{"formula": "amorphous In-Zn mixed oxide with a molar In-to-Zn ratio of 5:1", "case": "O atom (bonded to 3 In and 2 Zn; 3.41 Å from the defect) at interstitial H (charge +1; as a hydroxyl; nearest metals Zn at 2.4 Å, In at 2.7 Å, In at 2.8 Å, In at 3.0 Å and In at 3.5 Å)", "xc": "DFT (r2SCAN)", "remark": "not checked against measurements; a learned potential made the glass; without the cell's charged background, about 0.2 eV higher per unit of positive charge; with the core hole its sign may differ", "initial-state O 1s core-level binding energy shift relative to the O average in the defect-free film [eV]": 0.09, "initial-state ΔBE(O 1s) vs. the same atom without the defect [eV]": -0.03}
{"formula": "amorphous In-Zn mixed oxide with a molar In-to-Zn ratio of 1:1", "case": "O atom (bonded to 3 In and 2 Zn; 3.99 Å from the defect) at interstitial H (charge +1; as a hydroxyl; nearest metals Zn at 2.5 Å, In at 2.6 Å, In at 2.6 Å, In at 2.7 Å and In at 3.1 Å)", "xc": "DFT (r2SCAN)", "remark": "not checked against measurements; a learned potential made the glass; includes a lasting rearrangement of the glass; without the cell's charged background, about 0.2 eV higher per unit of positive charge; with the core hole its sign may differ", "initial-state O 1s core-level binding energy shift relative to the O average in the defect-free film [eV]": -0.15, "initial-state ΔBE(O 1s) vs. the same atom without the defect [eV]": -0.01}
{"formula": "non-crystalline In–Ga–Zn oxide with [In]:[Ga]:[Zn] = 5:1:6", "case": "O atom (bonded to 2 In, 1 Ga and 1 Zn; to 2 In and 2 Zn without the defect; 3.14 Å from the defect) at an O vacancy holding two H (charge +2; as one H on metal and a hydroxyl; the missing O was bonded to 2 In and 1 Ga; nearest metals Ga at 1.8 Å, In at 2.3 Å, In at 2.4 Å, Zn at 3.4 Å and Zn at 3.7 Å)", "xc": "DFT (r2SCAN)", "remark": "not checked against measurements; a learned potential made the glass; without the cell's charged background, about 0.2 eV higher per unit of positive charge; with the core hole its sign may differ", "initial-state O 1s core-level binding energy shift relative to the O average in the defect-free film [eV]": 0.41, "initial-state ΔBE(O 1s) vs. the same atom without the defect [eV]": 0.14}
{"formula": "amorphous Ga-Zn mixed oxide with a molar Ga-to-Zn ratio of 1:5", "case": "O atom (bonded to 2 Ga and 1 Zn; 3.07 Å from the defect) at an O vacancy with one H 2.3 Å away (charge -1; as H on metal; the missing O was bonded to 2 Ga and 1 Zn; the metals nearest to the vacant site are Ga at 1.6 Å, Ga at 1.8 Å, Zn at 2.5 Å, Zn at 2.9 Å and Zn at 3.3 Å)", "xc": "DFT (r2SCAN)", "remark": "not checked against measurements; a learned potential made the glass; metals trap two of the electrons, and in HSE06 such forms are almost never as stable as charge +1; without the cell's charged background, about 0.2 eV higher per unit of positive charge; with the core hole its sign may differ", "initial-state O 1s core-level binding energy shift relative to the O average in the defect-free film [eV]": -0.45, "initial-state ΔBE(O 1s) vs. the same atom without the defect [eV]": -0.28}
{"formula": "a-InGaZnO4", "case": "O atom (bonded to 3 Ga; 2.76 Å from the defect) at an O vacancy with one H 2.3 Å away (charge -1; as H on metal; the missing O was bonded to 1 In and 2 Ga; the metals nearest to the vacant site are Ga at 1.5 Å, Zn at 1.6 Å, Zn at 2.3 Å, Ga at 2.5 Å and Ga at 3.0 Å)", "xc": "DFT (r2SCAN)", "remark": "not checked against measurements; a learned potential made the glass; metals trap two of the electrons, and in HSE06 such forms are almost never as stable as charge +1; without the cell's charged background, about 0.2 eV higher per unit of positive charge; with the core hole its sign may differ", "initial-state O 1s core-level binding energy shift relative to the O average in the defect-free film [eV]": 0.25, "initial-state ΔBE(O 1s) vs. the same atom without the defect [eV]": 0.17}
{"formula": "amorphous In-Ga mixed oxide with a molar In-to-Ga ratio of 1:5", "case": "O atom (bonded to 2 In and 1 Ga; 3.44 Å from the defect) at an O vacancy holding one H (charge -1; as H on metal; the missing O was bonded to 1 In and 2 Ga; nearest metals Ga at 1.7 Å, In at 1.8 Å, Ga at 2.2 Å, Ga at 3.2 Å and Ga at 3.3 Å)", "xc": "DFT (r2SCAN)", "remark": "not checked against measurements; a learned potential made the glass; metals trap two of the electrons, and in HSE06 such forms are almost never as stable as charge +1; without the cell's charged background, about 0.2 eV higher per unit of positive charge; with the core hole its sign may differ", "initial-state O 1s core-level binding energy shift relative to the O average in the defect-free film [eV]": -0.27, "initial-state ΔBE(O 1s) vs. the same atom without the defect [eV]": -0.17}
{"formula": "a-In2O3", "case": "O atom (bonded to 4 In; 3.90 Å from the defect) at an O vacancy holding one H (charge -1; as H on metal; the missing O was bonded to 3 In; nearest metals In at 1.7 Å, In at 1.9 Å, In at 2.2 Å, In at 3.3 Å and In at 3.7 Å)", "xc": "DFT (r2SCAN)", "remark": "not checked against measurements; a learned potential made the glass; the structure isn't a minimum in HSE06; it may ionize in a larger cell; metals trap two of the electrons, and in HSE06 such forms are almost never as stable as charge +1; without the cell's charged background, about 0.2 eV higher per unit of positive charge; with the core hole its sign may differ", "initial-state O 1s core-level binding energy shift relative to the O average in the defect-free film [eV]": 0.16, "initial-state ΔBE(O 1s) vs. the same atom without the defect [eV]": 0.18}
{"formula": "amorphous Ga-Zn mixed oxide with a molar Ga-to-Zn ratio of 5:1", "case": "O atom (bonded to 2 Ga and 1 Zn; 3.23 Å from the defect) at an O vacancy holding two H (charge +2; as one H on metal and a hydroxyl; the missing O was bonded to 3 Ga; nearest metals Ga at 1.8 Å, Ga at 2.0 Å, Ga at 2.2 Å, Ga at 3.1 Å and Zn at 3.6 Å)", "xc": "DFT (r2SCAN)", "remark": "not checked against measurements; a learned potential made the glass; without the cell's charged background, about 0.2 eV higher per unit of positive charge; with the core hole its sign may differ", "initial-state O 1s core-level binding energy shift relative to the O average in the defect-free film [eV]": 0.22, "initial-state ΔBE(O 1s) vs. the same atom without the defect [eV]": -0.04}
{"formula": "amorphous In-Ga oxide (In:Ga = 2:1)", "case": "O atom (bonded to 3 In and 1 Ga; 3.21 Å from the defect) at an O vacancy (charge 0; the missing O was bonded to 2 In and 2 Ga; nearest metals In at 1.7 Å, Ga at 1.7 Å, In at 2.1 Å, Ga at 2.9 Å and Ga at 3.6 Å)", "xc": "DFT (r2SCAN)", "remark": "not checked against measurements; a learned potential made the glass; includes a lasting rearrangement of the glass; with the core hole its sign may differ", "initial-state O 1s core-level binding energy shift relative to the O average in the defect-free film [eV]": 0.01, "initial-state ΔBE(O 1s) vs. the same atom without the defect [eV]": -0.17}
{"formula": "amorphous Ga-Zn oxide (Ga:Zn = 2:1)", "case": "O atom (bonded to 2 Ga and 1 Zn; 3.27 Å from the defect) at an O vacancy (charge 0; the missing O was bonded to 2 Ga and 1 Zn; nearest metals Ga at 1.6 Å, Zn at 1.8 Å, Ga at 2.3 Å, Ga at 2.5 Å and Zn at 3.4 Å)", "xc": "DFT (r2SCAN)", "remark": "not checked against measurements; a learned potential made the glass; with the core hole its sign may differ", "initial-state O 1s core-level binding energy shift relative to the O average in the defect-free film [eV]": -0.27, "initial-state ΔBE(O 1s) vs. the same atom without the defect [eV]": -0.34}
{"formula": "a-Ga2O3", "case": "O atom (bonded to 3 Ga; 2.28 Å from the defect) at interstitial H (charge -1; as a hydroxyl; nearest metals Ga at 2.3 Å, Ga at 2.3 Å, Ga at 2.4 Å, Ga at 2.5 Å and Ga at 2.9 Å)", "xc": "DFT (r2SCAN)", "remark": "not checked against measurements; a learned potential made the glass; metals trap two of the electrons; includes a lasting rearrangement of the glass; without the cell's charged background, about 0.2 eV higher per unit of positive charge; with the core hole its sign may differ", "initial-state O 1s core-level binding energy shift relative to the O average in the defect-free film [eV]": 0.44, "initial-state ΔBE(O 1s) vs. the same atom without the defect [eV]": 0.04}
{"formula": "amorphous In-Ga-Zn oxide (In:Ga:Zn = 3:1:1)", "case": "O atom (bonded to 1 In, 1 Ga and 1 Zn; 2.81 Å from the defect) at an O vacancy (charge 0; the missing O was bonded to 2 In and 2 Zn; nearest metals Zn at 1.5 Å, In at 1.9 Å, In at 2.3 Å, Zn at 2.3 Å and Zn at 3.5 Å)", "xc": "DFT (r2SCAN)", "remark": "not checked against measurements; a learned potential made the glass; it may ionize in a larger cell; with the core hole its sign may differ", "initial-state O 1s core-level binding energy shift relative to the O average in the defect-free film [eV]": -0.01, "initial-state ΔBE(O 1s) vs. the same atom without the defect [eV]": -0.01}
{"formula": "amorphous In-Ga-Zn oxide (In:Ga:Zn = 1:4:1)", "case": "O atom (bonded to 1 In, 1 Ga and 1 Zn; 3.44 Å from the defect) at an O vacancy with one H 2.0 Å away (charge -1; as H on metal; the missing O was bonded to 1 In and 2 Ga; the metals nearest to the vacant site are Ga at 1.5 Å, In at 1.6 Å, Ga at 2.3 Å, Ga at 3.3 Å and Zn at 3.6 Å)", "xc": "DFT (r2SCAN)", "remark": "not checked against measurements; a learned potential made the glass; metals trap two of the electrons, and in HSE06 such forms are almost never as stable as charge +1; without the cell's charged background, about 0.2 eV higher per unit of positive charge; with the core hole its sign may differ", "initial-state O 1s core-level binding energy shift relative to the O average in the defect-free film [eV]": -0.26, "initial-state ΔBE(O 1s) vs. the same atom without the defect [eV]": 0.05}
{"formula": "non-crystalline In–Ga–Zn oxide with [In]:[Ga]:[Zn] = 1:1:4", "case": "O atom (bonded to 2 In and 2 Zn; 2.75 Å from the defect) at an O vacancy (charge 0; the missing O was bonded to 1 In and 2 Zn; nearest metals Zn at 1.6 Å, Zn at 1.7 Å, In at 1.8 Å, Zn at 2.8 Å and In at 3.0 Å)", "xc": "DFT (r2SCAN)", "remark": "not checked against measurements; a learned potential made the glass; with the core hole its sign may differ", "initial-state O 1s core-level binding energy shift relative to the O average in the defect-free film [eV]": 0.08, "initial-state ΔBE(O 1s) vs. the same atom without the defect [eV]": -0.01}
{"formula": "non-crystalline In–Ga–Zn oxide with [In]:[Ga]:[Zn] = 2:1:1", "case": "O atom (bonded to 3 In and 1 Zn; 3.45 Å from the defect) at an O vacancy (charge 0; the missing O was bonded to 3 In and 1 Zn; nearest metals Zn at 1.5 Å, In at 2.1 Å, In at 2.1 Å, In at 2.6 Å and In at 3.5 Å)", "xc": "DFT (r2SCAN)", "remark": "not checked against measurements; a learned potential made the glass; it may ionize in a larger cell; with the core hole its sign may differ", "initial-state O 1s core-level binding energy shift relative to the O average in the defect-free film [eV]": 0.12, "initial-state ΔBE(O 1s) vs. the same atom without the defect [eV]": 0.01}
{"formula": "amorphous In-Ga oxide (In:Ga = 1:2)", "case": "O atom (bonded to 2 In and 2 Ga; 2.29 Å from the defect) at an O vacancy holding one H (charge -1; as H on metal; the missing O was bonded to 1 In and 3 Ga; nearest metals Ga at 1.7 Å, Ga at 1.9 Å, Ga at 2.2 Å, In at 2.5 Å and Ga at 3.4 Å)", "xc": "DFT (r2SCAN)", "remark": "not checked against measurements; a learned potential made the glass; it may ionize in a larger cell; metals trap two of the electrons, and in HSE06 such forms are almost never as stable as charge +1; without the cell's charged background, about 0.2 eV higher per unit of positive charge; with the core hole its sign may differ", "initial-state O 1s core-level binding energy shift relative to the O average in the defect-free film [eV]": 0.19, "initial-state ΔBE(O 1s) vs. the same atom without the defect [eV]": 0.28}